Compound, Symmetry, System, Theory, Remark, Result
amorphous W₃₉Si₂₃N₃₈ with one W atom replaced by Rh, -, mean value over the sites sampled, RPBE on r2SCAN geometries, not checked against measurements; a learned potential made the glass; only 2 sites gave a value; sites were chosen for an easy hop of the host's atom, binding energy to a neighbouring W vacancy (positive if they attract) 0.13 eV; activation energy of the vacancy hop relative to W's own (barrier difference less binding) -0.24 eV
bare W(110), -, "surface W atom (bonded to H and 10 W; level with the adsorbate-free surface's top heavy atom; one of 2 alike) beside the adsorbed product of the step aniline → NHPh* + H* (aniline dissociates at a bond to H), coverage 0.88 per nm²", r2SCAN ΔSCF on r2SCAN+rVV10 geometries, "its lab check passed, but had no case like this; the product may have lower forms", "core-level W 4f7/2 binding energy (from the Fermi level, calibrated to one measured line) 31.19 eV; core-level W 4f7/2 binding-energy shift (relative to the substrate's own line) -0.20 eV; initial-state part of the W 4f7/2 shift (relative to the substrate's own line) -0.06 eV; final-state (screening) part of the W 4f7/2 shift (relative to the substrate's own line) -0.14 eV"
*Ni(CH₂CHCH₂)₂ + *H → *Ni(CH₂CHCH₂) + *CH₃CHCH₂ on the mixed Al/Ni-terminated NiAl(110) surface, -, -, harmonic transition-state theory on rev-vdW-DF2, this method missed its lab check on barriers, "log10 of the forward rate constant in s⁻¹ (200 °C, per site at unit coverages) 7.1; log10 of the forward rate constant in s⁻¹ (300 °C, per site at unit coverages) 8.4; log10 of the forward rate constant in s⁻¹ (400 °C, per site at unit coverages) 9.3; log10 of the backward rate constant in s⁻¹ (300 °C, per site at unit coverages) 2.5"
"vacancy-compensated Ga-doped Pca2₁ Hf₀.₅Zr₀.₅O₂, Ga on 12.5% of cation sites and vacancies on 3.12% of O sites", -, "(001)-oriented film at +2% biaxial strain, single Hf₁₄Zr₁₄Ga₄O₆₂ special quasirandom structure", r2SCAN+rVV10, the polar phase is strongly distorted, density 7.642 g/cm³; effective polar phonon frequency 271 cm-1
SiI₄ on the 2×1 reconstructed Si(100) surface terminated by one Cl per dimer atom, -, associative (non-dissociative) adsorption at 0.85 nm⁻², r2SCAN+rVV10, -, deformation energy of the surface 0.00 eV; deformation energy of the adsorbate 0.00 eV; interaction energy of the deformed adsorbate and surface -0.42 eV; nonlocal dispersion term of the adsorption energy -0.32 eV; zero-point energy change on adsorption 0.01 eV; highest harmonic wavenumber of the adsorbate 407 cm-1
monoclinic HfO₂ (P21/c) alloyed with Sn at 6.25% of the metal sites, -, "film constrained in plane to the (001) net of the polar phase, biaxially strained by +2%, own lowest-energy orientation, alloy modeled by one Hf₃₀Sn₂O₆₄ SQS", PBEsol, not checked against measurements, "mean static permittivity (at fixed strain) 18.2; static permittivity normal to the film (at fixed strain, with its long axis in the film's plane and its twofold axis in the film's plane) 20.9; mean optical permittivity 4.94; lowest principal static permittivity (at fixed strain) 15.2; middle principal static permittivity (at fixed strain) 18.4; highest principal static permittivity (at fixed strain) 21.0"
InGaZnO₄, "P2/m, monoclinic", "vacancy–Al complex (V(Zn)–Al(Zn)), Ga and Zn ordered in rows, charge 0, spin 1/2, about C1 symmetry, nucleus: In with 6 O at 2.10 to 2.28 Å, 4.62 Å from the atom with the most spin", DD-PBE0 on HSE06 geometries, this charge is never the stable one; the isotropic part lacks core polarization, isotropic ¹¹⁵In hyperfine coupling a -14.5 MHz; axial ¹¹⁵In hyperfine coupling b (A∥ = a + 2b) 0.42 MHz
the gas-phase reaction TeH(nPr) → Te + C3H8, -, -, ωB97M(2)//PBE0-D3(BJ), not checked against measurements; spin-orbit coupling is treated only roughly, reaction enthalpy at 298 K 72.2 kJ/mol
zinc blende ZnO with Mg on 4.17% of the cation sites, -, "stress-free, one quasi-random Zn46Mg2O48 cell", PBEsol, not checked against measurements, lattice constant a 4.548 Å
water-solvated [Fe(C₃H₂O₄)(H₂O)₄] complex, -, "octahedral, quintet, ligand bound by 2 carboxyl O; ligand, in any protonation state: malonate", ωB97M-V/SMD//B3LYP-D4 with no outer waters, -, HOMO energy -8.297 eV; LUMO energy (may be a diffuse state) 0.497 eV; continuum solvation energy -342.4 kJ/mol; dipole moment 26.75 D
tetragonal SrTiO₃, -, "Al atom occupying a Ti lattice site (Al(Ti)), charge 0, spin 1/2, about C1 symmetry, nucleus: Al with 6 O at 1.88 to 1.95 Å, part of the defect, 1.92 Å from the atom with the most spin", PBEsol on HSE06 geometries, this charge is never the stable one; some of the distortion may be the host's own, quadrupole coupling eQVzz/h of ²⁷Al 2.86 MHz; net spin on the atom (in its Voronoi cell) -0.005 electrons
monoclinic (P21/c) Hf0.5Zr0.5O2 with Al on 6.25% of the cation sites and compensating vacancies on 1.56% of the O sites, -, "clamped to the polar phase's (111) plane at +2% biaxial strain, in its own lowest orientation, one quasi-random Hf15Zr15Al2O63 cell", r2SCAN+rVV10, not checked against measurements, energy relative to the polar Pca21 film 7.8 meV per formula unit
CH₃NCCH on Ru(101̄1), -, -, RPBE//rev-vdW-DF2, the same calculation in rev-vdW-DF2 missed its lab check, "formation energy (against CH4(g), NH3(g) and H2(g)) 3.55 eV"
PtAl, "P2₁3, cubic", "freestanding 1.46-nm-thick (100)-oriented thin film, 12 atomic layers, both surfaces Al/Pt-terminated and cut 0.92 Å above the next Al/Pt plane, T = 300 K, transport along the lower-conductivity in-plane <100> direction", PBEsol on rescaled r2SCAN geometries, not checked against measurements, ballistic conductance per width (Fermi level shifted by -0.2 eV) 4.68 G₀/nm; ballistic conductance per width (Fermi level shifted by -0.1 eV) 5.11 G₀/nm; ballistic conductance per width (Fermi level shifted by +0.1 eV) 5.09 G₀/nm; ballistic conductance per width (Fermi level shifted by +0.2 eV) 6.03 G₀/nm
O vacancy near the interface of m-ZrO₂(001) on a-SiO₂, -, "interface 1, 1.5 Å deep in monoclinic ZrO₂, 3 bonds to Zr", r2SCAN, one site in one model; includes a wider rearrangement of the stack; the same calculation in HSE06 missed its lab check, effective correlation energy U (charge +1) 0.64 eV
the reaction TiBr2* + H* → TiBr* + HBr* on Al-terminated Al3Ti(110), -, -, r2SCAN+rVV10//rev-vdW-DF2, this method puts whole depositions too far uphill; the program warned about an electronic state, reaction energy (each species adsorbed separately) 2.05 eV
β-Si3N4(0001) with 6.0 NH2 and 6.0 NH per nm², -, "I atom (bonded to Si) of intact adsorbed SiH2I2, coverage 0.67 per nm²", PBEsol ΔSCF on r2SCAN+rVV10 geometries, not checked against measurements, core-level I 3d5/2 binding-energy shift (relative to I bonded to Si in gaseous SiH2I2) -2.75 eV
an extra Si atom in amorphous TaN, -, "relaxed from the largest voids, mean over sites", PBEsol on r2SCAN geometries, the same calculation in r2SCAN missed its lab check; a learned potential made the glass; the glass settled further at some sites; a lower path may be missing; single hops understate the barrier to diffusion, barrier of the easiest single hop 1.66 eV; solution energy at the easiest hop's saddle (against bulk Si) 1.86 eV
the reaction Si3H8* → SiH3SiH2SiH2* + H* on Si/Ti-terminated C54-TiSi2(131) (axes a < b < c), -, -, RPBE//rev-vdW-DF2, it probably has a faster way to split, activation barrier from the adsorbed reactant 0.11 eV; energy of the transition state relative to the gas-phase reactant -0.56 eV
hydrogen interstitial defect in amorphous In-Ga-Zn oxide of metal composition In:Ga:Zn = 3:1:1, -, "electron chemical potential at the CBM, ½H₂ as the reservoir", r2SCAN, a learned potential made the glass; not checked against measurements, "standard deviation over sites of the formation energy (charge +1) 0.21 eV; standard deviation over sites of the formation energy (charge -1, counting only the hydride at -1) 0.25 eV"
amorphous HfO₂ sandwiched between two Ru(0001) electrodes, -, Hf atom (bonded to 5 O at 2.03 to 2.15 Å and 3 Ru at 3.05 to 3.57 Å; 2.8 Å into the amorphous HfO2 from the electrode's outer plane) in a stack, r2SCAN ΔSCF, "atoms' shifts narrowly missed their lab check; one small model of the interface; the stack has a lower, rebuilt form; a final state screened by an electron from the metal, up to 1 eV under the poorly screened one; the shift's zero is unsure by a few tenths of an eV; the frozen core made Hf's shifts 21% too large in test molecules", core-level Hf 4f binding-energy shift (relative to the mean line 3 to 5.5 Å from the metal in the amorphous HfO2) -0.34 eV
AlN, -, "Sb atom occupying an Al lattice site (Sb(Al)), defect charge of +2", HSE06, -, distance from Sb to N (the 3 nearest N) 1.97 Å; stretching force constant between Sb and N (the 3 nearest N) 18.1 eV/Å²; distance from Sb to N (the 4th nearest N) 1.98 Å; stretching force constant between Sb and N (the 4th nearest N) 16.0 eV/Å²
(111)-oriented bixbyite In₂O₃ with a hydroxylated surface (bridging OH: 3.4 nm⁻²), -, "band of the O-H stretch of OH bonded to Hf and In (one mode per cell) at the reacting site after the step O-H* + HfCl4 → O-HfCl3* + HCl, cell area 1.8 nm²", r2SCAN+rVV10, the product may have lower forms, mean length of the stretching bonds 0.965 Å; Cartesian force constant between the bond's two atoms (along the bond) 48.4 eV/Å²
"native oxide of Co metal (wurtzite CoO(0001) model, 5.7 bridging OH groups per nm²)", -, "reaction Hf(NEtMe)4 → Hf(NEtMe)3* + NEtMe* (with further changes of bonds; Hf(NEtMe)4 = tetrakis(ethylmethylamido)hafnium), 1.40 nm² supercell", HSE06-D3(BJ)//r2SCAN+rVV10, not checked against measurements; other bonds change too, "reaction energy (from the separated reactants to the adsorbed products, with the surface annealed) -2.48 eV"
Re₃N, "P6̄m2, hexagonal", -, PBEsol + Boltzmann transport with electron-phonon scattering, the same calculation in r2SCAN missed its lab check on Hall coefficients for a constant mean free path, ordinary weak-field Hall coefficient at 295 K (negative if electron-like) (field along a) 0.273 ×10⁻¹⁰ m³/C; ordinary weak-field Hall coefficient at 295 K (negative if electron-like) (field along c) -1.44 ×10⁻¹⁰ m³/C; ordinary weak-field Hall coefficient at 295 K (negative if electron-like) (averaged over directions) -0.298 ×10⁻¹⁰ m³/C; phonon-limited Hall mobility at 295 K (from the means over directions) 2.3 cm²/(V s)
reaction Ni(CH3N(CH3)CH2CHN(CH3)CH3)Cl2* → NiCl2* + CH3N(CH3)CH2CHN(CH3)CH3* on Ni-terminated δ-Ni2Si(100) (axes b < a < c), -, -, r2SCAN+rVV10//rev-vdW-DF2, this method puts whole depositions too far uphill, reaction energy (each species adsorbed separately) -0.45 eV
RhSi, "P2₁3, cubic", "free-standing [100] NW (diameter 1.06 nm), 32 atoms/cell, cell formula Rh₁₆Si₁₆, 300 K, I ∥ wire axis, site-projected within atomic spheres", r2SCAN, -, share of the ballistic conductance (on the undercoordinated atoms) 66.0 %
amorphous In-Ga-Zn oxide (In:Ga:Zn = 3:1:2), -, "O atom (neighbours In at 2.05 Å (which has 5 O), In at 2.08 Å (5 O), In at 2.20 Å (6 O); 2.98 Å from the defect) at an O vacancy (charge +2; the missing O was bonded to 1 In, 1 Ga and 2 Zn; nearest metals Zn at 2.0 Å, Zn at 2.3 Å, In at 2.6 Å, Ga at 2.6 Å and In at 3.3 Å)", LAK on r2SCAN geometries, such values missed their lab check; a learned potential made the glass, quadrupole coupling C_Q of ¹⁷O -4.06 MHz; field-gradient asymmetry η 0.80
ScCoB₄, "Pbam, orthorhombic", "r2SCAN-relaxed structure, c < a < b", LAK, -, "product ρλ of resistivity and mean free path (constant mean free path, along a) 17.7 ×10⁻¹⁶ Ω m²; product ρλ of resistivity and mean free path (constant mean free path, along b) 18.3 ×10⁻¹⁶ Ω m²; product ρλ of resistivity and mean free path (constant mean free path, along c) 21.6 ×10⁻¹⁶ Ω m²; product ρλ of resistivity and mean free path (constant mean free path, from the conductivity's mean over directions) 19.1 ×10⁻¹⁶ Ω m²"
"O vacancy filled by one H in amorphous In-Ga-Zn oxide, In:Ga:Zn atomic ratio 1:4:1", -, "charge state +1, H bonded to two Ga atoms (1.71 and 1.80 Å), closest O 2.64 Å away from H", r2SCAN, a learned potential made the glass; this method's wavenumbers just missed their lab check, highest harmonic wavenumber of H 1421 cm-1; Bader charge of H -0.45 e
H₂S/r-TiO₂(110) (clean), -, associative (non-dissociative) adsorption at 0.87 nm⁻², rev-vdW-DF2//r2SCAN+rVV10, not checked against measurements; depends on the slab's thickness, adsorption energy (negative if bound) -0.73 eV
alpha-Al₂O₃, "R3̄c, rhombohedral", "H in an interstitial position (Hᵢ), total magnetization (μB): 0 for q = +1, 1 for q = 0", r2SCAN, one charge is never the lowest (negative U); this method missed its lab check, transition level above valence band (+1/0) 5.10 eV; transition level below conduction band (+1/0) 2.06 eV